{"compound": "Ga3Al2As4Sb", "space_group": "Cm", "system": "neutral vacant Al site (site 1 of 2), 30-atom cell, μi = μi(pure element)", "method": "PBEsol", "remark": "doubtful", "defect formation energy [eV]": 3.1}
{"compound": "VFe2Pt9", "space_group": "P4/mmm", "system": "neutral vanadium antisite on the Pt site (site 1 of 4), 48-atom cell, μi = μi(pure element)", "method": "PET-OMat-S (machine-learned potential)", "defect formation energy [eV]": -0.6}
{"compound": "Rb2OsF2Cl4", "space_group": "C2/m", "system": "neutral interstitial F, 36-atom cell, μi = μi(pure element)", "method": "SevenNet-l3i5 (machine-learned potential)", "defect formation energy [eV]": -1.2}
{"compound": "TiSn2Pt2Se10", "system": "neutral vacant Se site (next to 1 Sn and 2 Ti) in a sheet, 30-atom cell, μi = μi(pure element)", "method": "r²SCAN+D3(BJ)-ATM", "remark": "doubtful: it includes the strain energy of another functional's geometry", "defect formation energy [eV]": 1.9}